Computed values

At the PET-MAD-S 1.6 (machine-learned potential) level, Ti₂VPd (#131) shows an elastic modulus C44 of 61.54 GPa, a Voigt-Reuss-Hill Poisson ratio ν_VRH of 0.300, an aggregate compressional wave velocity VP of 5.824 km s⁻¹, a shear sound speed (polycrystalline) of 3.111 km s⁻¹ and a Debye temperature ΘD from the average sound velocity of 417.9 K.
At the PET-OMAD-S (machine-learned potential) level, BaTeSe2 (P4mm) shows an elastic modulus C44 of 12.23 GPa, a Voigt-Reuss-Hill Poisson ratio ν_VRH of 0.290, an aggregate compressional wave velocity VP of 3.240 km s⁻¹, a shear sound speed (polycrystalline) of 1.763 km s⁻¹ and a Debye temperature ΘD from the average sound velocity of 188.1 K.
According to PBEsol, MgHfFe₄ (#216) has an elastic modulus C44 of 101.4 GPa, a maximum site-projected spin moment of 1.544 μB, a Voigt-Reuss-Hill Poisson ratio ν_VRH of 0.270, an aggregate compressional wave velocity VP of 5.642 km s⁻¹, a shear sound speed (polycrystalline) of 3.165 km s⁻¹ and a Debye temperature ΘD from the average sound velocity of 445.8 K.
According to PET-MAD-S 1.6 (machine-learned potential), CsLiZrF₆ (#149) has an elastic modulus C44 of 12.53 GPa, a Voigt-Reuss-Hill Poisson ratio ν_VRH of 0.320, an aggregate compressional wave velocity VP of 3.476 km s⁻¹, a shear sound speed (polycrystalline) of 1.788 km s⁻¹ and a Debye temperature ΘD from the average sound velocity of 225.4 K.
According to PET-OMAD-S (machine-learned potential), YLiSTe (R-3m) has an elastic modulus C44 of 25.41 GPa, a Voigt-Reuss-Hill Poisson ratio ν_VRH of 0.322, an aggregate compressional wave velocity VP of 4.092 km s⁻¹, a shear sound speed (polycrystalline) of 2.095 km s⁻¹ and a Debye temperature ΘD from the average sound velocity of 241.6 K.
At the PET-OMat-S (machine-learned potential) level, TiSi3C4 (R3m) shows an elastic modulus C44 of 46.42 GPa and a Voigt-Reuss-Hill Poisson ratio ν_VRH of 0.283.
At the LDA level, MgZrIrAl (#216) shows an elastic modulus C44 of 105.2 GPa, a Voigt-Reuss-Hill Poisson ratio ν_VRH of 0.316, an aggregate compressional wave velocity VP of 5.338 km s⁻¹, a shear sound speed (polycrystalline) of 2.771 km s⁻¹ and a Debye temperature ΘD from the average sound velocity of 366.2 K.
At the PET-MAD-S 1.6 (machine-learned potential) level, YZrCu₂Ga₂ (#187) shows an elastic modulus C44 of 62.47 GPa, a Voigt-Reuss-Hill Poisson ratio ν_VRH of 0.242, an aggregate compressional wave velocity VP of 4.981 km s⁻¹, a shear sound speed (polycrystalline) of 2.905 km s⁻¹ and a Debye temperature ΘD from the average sound velocity of 367.1 K.
At the PET-OMAD-S (machine-learned potential) level, Ag₃Pt₄Zn (#139) shows an elastic modulus C44 of 66.75 GPa, a Voigt-Reuss-Hill Poisson ratio ν_VRH of 0.368, an aggregate compressional wave velocity VP of 3.985 km s⁻¹, a shear sound speed (polycrystalline) of 1.821 km s⁻¹ and a Debye temperature ΘD from the average sound velocity of 246.4 K.
According to HSE06, TaRu₃Ga₂ (#123) has an elastic modulus C44 of 106.7 GPa, a Voigt-Reuss-Hill Poisson ratio ν_VRH of 0.282, an aggregate compressional wave velocity VP of 5.808 km s⁻¹, a shear sound speed (polycrystalline) of 3.197 km s⁻¹ and a Debye temperature ΘD from the average sound velocity of 438.1 K.
At the PET-MAD-S 1.6 (machine-learned potential) level, CuPd₂In₃ (#123) shows an elastic modulus C44 of 45.29 GPa and a Voigt-Reuss-Hill Poisson ratio ν_VRH of 0.393.
According to PET-MAD-S 1.6 (machine-learned potential), TlCaRhI₆ (#149) has an elastic modulus C44 of 6.95 GPa, a Voigt-Reuss-Hill Poisson ratio ν_VRH of 0.335, an aggregate compressional wave velocity VP of 1.999 km s⁻¹, a shear sound speed (polycrystalline) of 0.996 km s⁻¹ and a Debye temperature ΘD from the average sound velocity of 96.15 K.